When Ta2Nb2GeP7 [P1] is calculated with TASK, the DOS within ~0.4 eV of E_F is 0.288 states/eV per atom.
When monoclinic Ag4Au5Zn [P2/m, monoclinic] (+0.5% uniaxial strain along [100]) is calculated with HSE03+SOC, the computed E_g is 0.00 eV.
We ran SevenNet-l3i5 (machine-learned potential) on orthorhombic Ti3Nb3Ge4 [Amm2, orthorhombic] (+1% biaxial strain in the (001) plane) and found that its energy difference ΔE with respect to the unstrained lattice is 2.335 meV per atom and its average in-plane stress (tensile positive) is 2.205 GPa.
When trigonal NiSb4Te7 [P-3m1, trigonal] (at 6 GPa) is calculated with r²SCAN+rVV10 (remark: doubtful: the average over energy may be far from the value at the Fermi level itself, and can even change the other way), the DOS within ~0.4 eV of E_F is 0.432 states/eV per atom.
When USbS [P4/nmm] is calculated with DFT-PBEsol, the DOS within ~0.2 eV of E_F is 1.862 states/eV per atom, the degree of spin polarisation around E_F is 80.48 %, the modulus of rigidity (Hill average) is 47.36 GPa, the Hill Young's modulus E_H is 120.9 GPa, the elastic constant C11 is 145.7 GPa and the elastic constant C12 is 119.0 GPa.
When trigonal HfZrSe2Te2 [P-3m1, trigonal] (+1% biaxial strain in the (0001) plane, other dimensions held) is calculated with r²SCAN+D3(BJ), the ⟨d_NN⟩ is 2.755 Å, the smallest first-neighbour distance of tellurium is 2.890 Å and the maximum distance from Te to its first-shell neighbors is 2.916 Å.
We ran r²SCAN+D3(BJ) on monoclinic SnMo3SSe7 [Pm, monoclinic] and found that its average volume per atom is 21.6 A^3/atom.
We ran r²SCAN+rVV10 on C14 YOs2 [P63/mmc] (+2.4% biaxial strain in the (0001) plane) and found that its DOS within ~0.4 eV of E_F is 0.935 states/eV per atom.
We ran DFT (LDA) on orthorhombic K7AgO4 [Imm2, orthorhombic] and found that its conduction-band effective mass is 0.38 m_e.
We ran DFT-HSE06 on monoclinic CuBSSe [Cc, monoclinic] (at 8 GPa) and found that its conduction-band effective mass is 0.38 m_e.
When Eu2H3Cl [P-3m1] is calculated with HISS, the average volume per atom is 16.3 A^3/atom.
When triclinic Hf5ZrSe8 [P1, triclinic] (+1% uniaxial strain along [001], other dimensions held) is calculated with DFT-r2SCAN, the DOS within ~0.4 eV of E_F is 0.458 states/eV per atom, the energy difference ΔE with respect to the unstrained lattice is 1.076 meV per atom and the σ_uniaxial (tensile > 0) is 1.583 GPa.
When MnCo2Al2Ga2 [F222] is calculated with DFT (LDA) (remark: doubtful: it includes the strain energy of another functional's geometry), the energy relative to the P4mm ordering is -1.442 meV per atom.
When monoclinic C4H10F4SiS2 [P2_1/c, monoclinic] is calculated with rVV10, the formation energy per atom is -0.91 eV atom⁻¹.
We ran LDA (VWN) on tetragonal PbSrTi2O6 [P4/mmm, tetragonal] and found that its computed minimum direct band gap is 1.968 eV.
We ran DFT-PBEsol on tetragonal Co4AgRu5 [P4/mmm, tetragonal] (+1% uniaxial strain along [100]) and found that its average volume per atom is 12.5 A^3/atom.